Calculated properties

According to PBE, a two-dimensional (2D) nanosheet of BiSbS$_3$ (remark: doubtful) has an electron affinity (EA) of 5.17 eV.
At the WC level, a two-dimensional (2D) nanosheet of MnBi$_2$S$_4$ shows an electron affinity (EA) of 4.69 eV.
According to HSE06@PBE, a two-dimensional (2D) nanosheet of SnGeBi$_4$Se$_4$Te$_4$ (remark: doubtful: the step to a band edge, which was taken from another method's bands, may not hold here) has an electron affinity (EA) of 4.61 eV.
At the optB88-vdW level, a two-dimensional (2D) nanosheet of tungsten(IV) selenide shows an electron affinity (EA) of 3.77 eV.